CuInTe2 (space group Pmn2_1)
functional: HSE
CBM effective mass: 0.07 m₀
lab value: CuInTe2 (I-42d): electron mass = 0.16 m_e (density-of-states, from fit to transport data, fit to electrical data)

SnPbO2 (space group Pmn2_1), (2+2) SL
functional: rev-vdW-DF2
CBM effective mass: 0.35 m₀

ordered Mg0.5Hg0.5S (space group I-42d)
functional: r²SCAN
CBM effective mass: 0.21 m₀

Ba2SrMgSe4 (space group P2/m)
functional: GLLB-SC
CBM effective mass: 0.45 m₀

Cu2InAlS2Se2 (space group P1)
functional: r²SCAN
CBM effective mass: 0.15 m₀

SiGeSe2S2 (space group P2_1), (2+2) SL
functional: r2SCAN+D3(BJ)
CBM effective mass: 0.86 m₀

Ba2CaMgPb2 (space group Pmc2_1), (1+1) SL
functional: r²SCAN
CBM effective mass: 0.28 m₀

ScN (space group P42/mnm)
functional: r²SCAN
CBM effective mass: 0.54 m₀

GeInBiSe (space group P3m1)
functional: DFT-LDA
remark: doubtful: the gap is so narrow that the bands may be inverted
CBM effective mass: 0.18 m₀

PNCl2 (space group Cmc2_1)
functional: HSE06+D3
CBM effective mass: 1.68 m₀

CsRbKCu3AsP (space group R3m), (1+1) SL
functional: GGA-PBEsol
CBM effective mass: 0.54 m₀

Rb2Al2AsP (space group P2/c), 2 + 2 superlattice
functional: MS1
CBM effective mass: 0.44 m₀

Pb2Sb2O4ICl (space group Amm2)
functional: HSE
CBM effective mass: 0.46 m₀

Mg2ZnCdSSe3 (space group Cm), (2+2) SL
functional: HLE16
CBM effective mass: 0.25 m₀

ordered Mo0.5W0.5O3 (space group P3), (1+1) SL
functional: GGA-PBEsol
CBM effective mass: 1.13 m₀

NbCoSi (space group F-43m)
functional: MS2
CBM effective mass: 0.23 m₀

Sr2CuBi (space group Fm-3m)
functional: r²SCAN
remark: doubtful: the gap is so narrow that the bands may be inverted
CBM effective mass: 0.15 m₀

K2Au4AsP (space group C2), (3+3) SL
functional: GGA-PBEsol
remark: doubtful: the gap is so narrow that the bands may be inverted
CBM effective mass: 0.54 m₀

GdInO3 (space group P-3m1), (2+2) SL
functional: PBEsol+SOC
CBM effective mass: 0.31 m₀

Rh2BiSbS2 (space group P21), 2 + 2 superlattice
functional: r²SCAN
CBM effective mass: 0.35 m₀

MgP2 (space group I4122)
functional: SG4
CBM effective mass: 0.19 m₀

Sr3Ca3SeTeS4 (space group C2), (2+2) SL
functional: GGA-PBEsol
remark: doubtful
CBM effective mass: 0.39 m₀

SnPbSb2O4ICl (space group Amm2), (1+1) SL
functional: DFT-LDA
remark: doubtful
CBM effective mass: 0.61 m₀

LaGaTe2 (space group Pmn21)
functional: r²SCAN
CBM effective mass: 0.38 m₀

CsNaZn2AsP (space group P4mm), (1+1) SL
functional: mTASK
CBM effective mass: 0.24 m₀

In3GaTeSeS2 (space group Pm), (1+1) SL
functional: PBEsol+D3(BJ)
remark: doubtful
CBM effective mass: 0.34 m₀

ScAlTe3 (space group Pmm2), (2+2) SL
functional: GGA-PBEsol
CBM effective mass: 2.15 m₀

BaLiCuO2 (space group P-4m2), 2 + 2 superlattice
functional: GGA-PBEsol
CBM effective mass: 0.47 m₀

Sr2H2O2ClBr (space group P3m1)
functional: SCAN
CBM effective mass: 0.39 m₀

ordered Al0.5Ga0.5N (space group P3m1), (2+2) SL
functional: DFT-LDA
CBM effective mass: 0.25 m₀

ordered GaTe0.5S0.5 (space group P6_3mc)
functional: r2SCAN+D3(BJ)
CBM effective mass: 0.20 m₀

LiLa2AuO2Te2 (space group P-4m2)
functional: r²SCAN
CBM effective mass: 2.87 m₀